Within the Bethe-Salpeter equation for an X-ray absorption spectrum (on r2SCAN's bands), GeS$_2$F$_{12}$ [Pnnm] (remark: at one of F's 4 sites) is found to have a cross-section at the first peak of the F K edge by the Bethe-Salpeter equation of 2.88 Mb. RaMgF$_4$ [Cmcm] (element: F, site: F2) was studied in the Bethe-Salpeter equation for an X-ray absorption spectrum (on r2SCAN's bands) (remark: at one of F's 3 sites), where its cross-section at the first peak of the F K edge by the Bethe-Salpeter equation equals 2.31 Mb. Within the Bethe-Salpeter equation for an X-ray absorption spectrum (on r2SCAN's bands), Tl$_2$PdF$_6$ [Fm-3m] is found to have a cross-section at the first peak of the F K edge by the Bethe-Salpeter equation of 2.05 Mb. Within the Bethe-Salpeter equation for an X-ray absorption spectrum (on r2SCAN's bands), BiClF8 [P-1] (remark: at one of F's 8 sites) is found to have a cross-section at the first peak of the F K edge by the Bethe-Salpeter equation of 1.94 Mb. Within the Bethe-Salpeter equation for an X-ray absorption spectrum (on r2SCAN's bands), Li2B3O4F3 [P212121] is found to have a cross-section at the first peak of the F K edge by the Bethe-Salpeter equation of 2.14 Mb.